DFT results

With PBEsol on HSE06 geometries, we obtain for the (Si_As–Ga_As) defect complex in zinc blende GaAs (0 charge state, S = 1/2, symmetry close to C1) (remark: sensitive to the k-mesh) a total spin population on the As atoms of 0.49 electrons, a total spin population on the Ga atoms of 0.50 electrons and a total spin population on the Si atoms of 0.01 electrons.

Calculations on the (Ca_Ga–As_N) defect complex in wurtzite GaN in P6_3mc, no. 186 (+2 charge state, S = 1/2, symmetry close to C1) with DD-PBE0 on HSE06 geometries yield a total spin population on the As atoms of 0.42 electrons, a total spin population on the Ca atoms of 0.02 electrons, a total spin population on the Ga atoms of 0.12 electrons and a total spin population on the N atoms of 0.44 electrons.